Computed values

## KAuSe₂ [P4/mbm], (100) plane strained biaxially by -2%
DFT (PBEsol) results
lowest optical phonon frequency at Γ (imaginary shown as negative): 21.87 cm⁻¹

## CoRh₂Ni [I4̄m2]
rMS-RPBEl results
remark: doubtful: it includes the strain energy of another functional's geometry
formation energy: 0.1 eV per atom

## MgSc₂Se₂Te₂ [P1], using the MgGa₂Se₂Te₂ cell parameters
r2SCAN meta-GGA results
ε(0): 9

## CrLi₈ [I4/mmm], using the CrAu₈ cell parameters
MACE-MPA-0 (machine-learned potential) results
lowest optical phonon frequency at Γ (imaginary shown as negative): 133.4 cm⁻¹

## AcY2Tl3Te6 [C2/m]
DFT (PBEsol) results
formation energy: -1.0 eV per atom

## CaScAu₂Ga₂ [P3̄m1], pressurized to 8 GPa
HSE06 hybrid DFT results
lowest optical phonon frequency at Γ (imaginary shown as negative): 77.36 cm⁻¹

## Sr₂TiGeO₆ [Fm3̄m]
r2SCAN meta-GGA results
volume: 11 Å3/atom

## pyrite-type nickel disulphide [Pa3̄]
PBEsol+DMFT results
largest lasting magnetic moment of any d shell in the paramagnetic regime: 0.412 μ_B
instantaneous d-shell moment (maximum over sites): 1.123 μ_B
quasiparticle mass enhancement factor m*/m_b: 1.764